Simulation summary

r2SCAN gives a neutral Mo vacancy in TaW2Mo2N5 (P-6m2) (40-atom cell) an electronic DOS in a window of about ±0.4 eV centered on the Fermi energy of 0.417 states/eV per atom.